{"formula": "amorphous SiO2 with 4.1 OH per nm²", "case": "(ethylcyclopentadienyl)(pyrrolyl)ruthenium adsorbed on a full inhibitor layer of bis(dimethylamino)dimethylsilane (bound by SiMe2(NMe2)2 + H* → SiC4H12N* + C2H7N; 2.1 per nm²), less one molecule per cell,, 1.45 nm² cell, gas at 10 Pa", "xc": "transition-state theory on r2SCAN+rVV10", "remark": "not checked against measurements; one patch of a glass that a learned potential made; the reference layer relaxed to a lower form; the slab has a lower form; with estimated vibrations", "log10(equilibrium coverage) of the molecularly adsorbed species at 250 °C, as a fraction of sites and with reactions neglected": -5.0}